DFT results

r2SCAN+rVV10 gives a shorted capacitor of polar (Pca21) Hf0.5Zr0.5O2 (111) between Ir(111) electrodes (6 cation planes thick, ordered alloy, fcc Ir strained to fit the film, abrupt single-domain model, polarization counted from cubic fluorite, polarized from bottom to top, with one O vacancy in the outermost layer at the bottom interface, one per 45 Å², neutral cell, planes counted from the interface that the polarization points away from) (remark: not checked against measurements) an avg. cation Bader charge, cation plane no. 1 of 2.55 e, an avg. cation Bader charge, cation plane no. 2 of 2.67 e, an avg. cation Bader charge, cation plane no. 3 of 2.67 e, an avg. cation Bader charge, cation plane no. 4 of 2.67 e, an avg. cation Bader charge, cation plane no. 5 of 2.67 e and an avg. cation Bader charge, cation plane no. 6 of 2.55 e.

r2SCAN+rVV10 gives a shorted capacitor of wurtzite Al0.67Sc0.33N (0001) between Ru(0001) electrodes (10 cation planes thick, ordered alloy with zigzag chains of the rarer cation, hcp Ru strained to fit the film, abrupt single-domain model, planes counted from the interface that the polarization points away from) (remark: not checked against measurements) an avg. cation Bader charge, cation plane no. 1 of 2.20 e, an avg. cation Bader charge, cation plane no. 2 of 2.23 e, an avg. cation Bader charge, cation plane no. 3 of 2.23 e, an avg. cation Bader charge, cation plane no. 4 of 2.23 e, an avg. cation Bader charge, cation plane no. 5 of 2.23 e and an avg. cation Bader charge, cation plane no. 6 of 2.23 e.

r2SCAN+rVV10 predicts that a ferroelectric o-phase (Pca21) ZrO2 (001) layer between two grounded W (110) contacts (8 cation planes thick, bcc W strained to fit the film, abrupt single-domain model, polarization counted from cubic fluorite, with 1/2 O added and 1/2 H added for each outermost cation at its top interface, polarized away from the top interface, planes counted from the interface that the polarization points away from) (remark: not checked against measurements) has an avg. cation Bader charge, cation plane no. 1 of 2.63 e, an avg. cation Bader charge, cation plane no. 2 of 2.68 e, an avg. cation Bader charge, cation plane no. 3 of 2.68 e, an avg. cation Bader charge, cation plane no. 4 of 2.68 e, an avg. cation Bader charge, cation plane no. 5 of 2.68 e and an avg. cation Bader charge, cation plane no. 6 of 2.68 e.

r2SCAN+rVV10 predicts that a shorted capacitor of polar (Pca21) Hf0.5Zr0.5O2 (001) between Ta-ended TaN(111) electrodes (10 cation planes thick, ordered alloy, rock-salt TaN strained to fit the film, abrupt single-domain model, polarization counted from cubic fluorite, planes counted from the interface that the polarization points away from) (remark: not checked against measurements; an electrode reconstructed) has an avg. cation Bader charge, cation plane no. 1 of 2.31 e, an avg. cation Bader charge, cation plane no. 2 of 2.66 e, an avg. cation Bader charge, cation plane no. 3 of 2.67 e, an avg. cation Bader charge, cation plane no. 4 of 2.67 e, an avg. cation Bader charge, cation plane no. 5 of 2.67 e and an avg. cation Bader charge, cation plane no. 6 of 2.67 e.